Crystal  Case  Functional  top of the slab's occupied states referenced to vacuum after the step once any gaseous product has left [eV]  Vacuum-aligned lowest empty level of the slab after reaction and purge of any gaseous product [eV]  Outward dipole moment change Δμ per cell after the reaction step, relative to the surface before it, excluding any gas-phase product [e Å]
hydroxylated α-Al2O3 (0001) with a bridging OH density of 15.3 nm⁻²  reaction O-H* + (O)2Zr(NMe2)2* → (O)3Zr(NMe2)* + HNMe2 (later ligand exchange; following O-H* + Zr(NMe2)4 → O-Zr(NMe2)3* + HNMe2 and then O-H* + O-Zr(NMe2)3* → (O)2Zr(NMe2)2* + HNMe2; the grafted Zr is bonded to two O and one OH of the surface), simulation box cross-sectional area: 1.37 nm2  r2SCAN+rVV10  -4.67  -0.81  -0.02